DFT results

Task: estimate the MACE-MPA-0 (machine-learned potential) result for MnCoPd<sub>2</sub>Ni<sub>6</sub> [C2, monoclinic].
Answer: polycrystalline shear modulus in the Voigt-Reuss-Hill approximation 79.28 GPa, Hill Young's modulus E<sub>H</sub> 206.7 GPa, ω<sub>max</sub>(Γ) of the simulation cell 258.2 cm⁻¹, formation energy referenced to the Imm2 phases of CoPdNi<sub>3</sub> and MnPdNi<sub>3</sub> 1.634 meV atom⁻¹, Poisson's ratio from the Hill-averaged bulk and shear moduli 0.303 and polycrystalline longitudinal sound velocity 5.512 km s⁻¹

Q: What does PET-OMAD-S (machine-learned potential) give for W3Si5Ge [C2]?
A: The polycrystalline shear modulus in the Voigt-Reuss-Hill approximation is 131.3 GPa, the Hill Young's modulus E<sub>H</sub> is 326.2 GPa, the ω<sub>max</sub>(Γ) of the simulation cell is 405.8 cm⁻¹, the formation energy referenced to the P6222 phases of WSi<sub>2</sub> and WGe<sub>2</sub> is 13.30 meV atom⁻¹, the Poisson's ratio from the Hill-averaged bulk and shear moduli is 0.242 and the polycrystalline longitudinal sound velocity is 6.099 km s⁻¹.

Task: estimate the MACE-MPA-0 (machine-learned potential) result for Sc<sub>2</sub>IrO<sub>6</sub> [P4<sub>2</sub>/mnm, tetragonal].
Answer: polycrystalline shear modulus in the Voigt-Reuss-Hill approximation 60.24 GPa, Hill Young's modulus E<sub>H</sub> 162.2 GPa, c<sub>11</sub> 210.1 GPa, c<sub>12</sub> 165.8 GPa, c<sub>13</sub> 129.8 GPa and c<sub>33</sub> 323.2 GPa

Q: What does MACE-MPA-0+D3(BJ) (machine-learned potential) give for In<sub>3</sub>GaTeSe<sub>3</sub> [Pm, monoclinic]?
A: The polycrystalline shear modulus in the Voigt-Reuss-Hill approximation is 13.95 GPa, the Hill Young's modulus E<sub>H</sub> is 35.53 GPa, the ω<sub>max</sub>(Γ) of the simulation cell is 246.1 cm⁻¹, the formation energy referenced to the R3m phases of In<sub>3</sub>GaSe<sub>4</sub> and In<sub>3</sub>GaTe<sub>4</sub> is 12.95 meV atom⁻¹ and the Poisson's ratio from the Hill-averaged bulk and shear moduli is 0.274.

Task: estimate the EAM (force field) result for Ta8Pt [I4/mmm].
Answer: polycrystalline shear modulus in the Voigt-Reuss-Hill approximation 63.58 GPa, Hill Young's modulus E<sub>H</sub> 171.7 GPa, c<sub>11</sub> 249.4 GPa, c<sub>12</sub> 163.2 GPa, c<sub>13</sub> 161.1 GPa and c<sub>33</sub> 249.0 GPa

Q: What does DFT-r2SCAN give for MgN6 [Fddd] (remark: doubtful: the result may have an error that comes from the set-up or the analysis)?
A: The polycrystalline shear modulus in the Voigt-Reuss-Hill approximation is 7.98 GPa and the Hill Young's modulus E<sub>H</sub> is 20.40 GPa.

Task: estimate the SevenNet-l3i5 (machine-learned potential) result for Ni<sub>3</sub>MoAl<sub>2</sub>B<sub>4</sub> [Cm, monoclinic] (remark: doubtful: it relaxed to a cell whose proportions differ from the given one's by over 8%).
Answer: polycrystalline shear modulus in the Voigt-Reuss-Hill approximation 63.84 GPa, Hill Young's modulus E<sub>H</sub> 172.4 GPa, ω<sub>max</sub>(Γ) of the simulation cell 879.0 cm⁻¹, formation energy referenced to the Cmmm phases of Ni<sub>2</sub>AlB<sub>2</sub> and Mo<sub>2</sub>AlB<sub>2</sub> 15.49 meV atom⁻¹, Poisson's ratio from the Hill-averaged bulk and shear moduli 0.350 and polycrystalline longitudinal sound velocity 6.710 km s⁻¹

Q: What does DFT (LDA) give for Ca6SnSiNF [F-43m]?
A: The polycrystalline shear modulus in the Voigt-Reuss-Hill approximation is 47.24 GPa, the Hill Young's modulus E<sub>H</sub> is 111.6 GPa, the ω<sub>max</sub>(Γ) of the simulation cell is 464.2 cm⁻¹, the Poisson's ratio from the Hill-averaged bulk and shear moduli is 0.181, the polycrystalline longitudinal sound velocity is 6.037 km s⁻¹ and the shear sound speed (polycrystalline) is 3.767 km s⁻¹.

Q: What does DFT-r2SCAN give for BaLaPSe [R3m]?
A: The polycrystalline shear modulus in the Voigt-Reuss-Hill approximation is 32.13 GPa, the Hill Young's modulus E<sub>H</sub> is 80.32 GPa, the c<sub>11</sub> is 94.82 GPa, the c<sub>12</sub> is 29.40 GPa, the c<sub>13</sub> is 36.12 GPa and the c<sub>33</sub> is 89.12 GPa.

Task: estimate the Stillinger-Weber (force field) result for Cd6S5Se [Cm].
Answer: polycrystalline shear modulus in the Voigt-Reuss-Hill approximation 39.68 GPa, Hill Young's modulus E<sub>H</sub> 97.46 GPa, Poisson's ratio from the Hill-averaged bulk and shear moduli 0.228, polycrystalline longitudinal sound velocity 4.747 km s⁻¹, shear sound speed (polycrystalline) 2.817 km s⁻¹ and elastic Debye temperature θ<sub>D</sub> 316.4 K

Task: estimate the PET-OMat-S (machine-learned potential) result for Fe<sub>4</sub>Co<sub>2</sub>PtNi<sub>9</sub> [Pmmm, orthorhombic].
Answer: polycrystalline shear modulus in the Voigt-Reuss-Hill approximation 95.54 GPa, Hill Young's modulus E<sub>H</sub> 237.6 GPa and Poisson's ratio from the Hill-averaged bulk and shear moduli 0.243

Task: estimate the MACE-MPA-0 (machine-learned potential) result for ZnInAl<sub>10</sub> [C2/m, monoclinic].
Answer: polycrystalline shear modulus in the Voigt-Reuss-Hill approximation 20.75 GPa, Hill Young's modulus E<sub>H</sub> 57.05 GPa, ω<sub>max</sub>(Γ) of the simulation cell 259.9 cm⁻¹, formation energy referenced to the Cmmm phases of ZnAl<sub>5</sub> and InAl<sub>5</sub> 9.857 meV atom⁻¹, Poisson's ratio from the Hill-averaged bulk and shear moduli 0.375 and polycrystalline longitudinal sound velocity 5.346 km s⁻¹

Q: What does EAM (force field) give for Cu3Pt2Ag4 [Fmm2]?
A: The polycrystalline shear modulus in the Voigt-Reuss-Hill approximation is 44.55 GPa, the Hill Young's modulus E<sub>H</sub> is 120.2 GPa, the ω<sub>max</sub>(Γ) of the simulation cell is 192.8 cm⁻¹, the formation energy referenced to the I4/mmm phases of Pt<sub>5</sub>Ag<sub>4</sub> and Cu<sub>5</sub>Ag<sub>4</sub> is -11.45 meV atom⁻¹, the Poisson's ratio from the Hill-averaged bulk and shear moduli is 0.349 and the polycrystalline longitudinal sound velocity is 3.892 km s⁻¹.

Task: estimate the SevenNet-l3i5 (machine-learned potential) result for MgYNiCu [F-43m].
Answer: polycrystalline shear modulus in the Voigt-Reuss-Hill approximation 22.98 GPa, Hill Young's modulus E<sub>H</sub> 62.70 GPa, c<sub>11</sub> 107.9 GPa, c<sub>12</sub> 61.68 GPa, c<sub>44</sub> 22.89 GPa and Poisson's ratio from the Hill-averaged bulk and shear moduli 0.364

Q: What does PET-OMat-S (machine-learned potential) give for Mn4Ru4Rh4SiGe3 [P-43m]?
A: The polycrystalline shear modulus in the Voigt-Reuss-Hill approximation is 89.76 GPa, the Hill Young's modulus E<sub>H</sub> is 236.2 GPa, the ω<sub>max</sub>(Γ) of the simulation cell is 305.2 cm⁻¹, the formation energy referenced to the F-43m phases of MnRuRhGe and MnRuRhSi is 0.017 meV atom⁻¹, the Poisson's ratio from the Hill-averaged bulk and shear moduli is 0.316 and the polycrystalline longitudinal sound velocity is 5.842 km s⁻¹.

Task: estimate the PET-OMAD-S (machine-learned potential) result for Ru<sub>3</sub>Ga [P6<sub>3</sub>/mmc, hexagonal] (remark: doubtful: the cell is unstable against strain in DFT).
Answer: polycrystalline shear modulus in the Voigt-Reuss-Hill approximation 80.77 GPa, Hill Young's modulus E<sub>H</sub> 220.7 GPa, c<sub>11</sub> 380.5 GPa, c<sub>12</sub> 234.5 GPa, c<sub>13</sub> 205.4 GPa and c<sub>33</sub> 416.9 GPa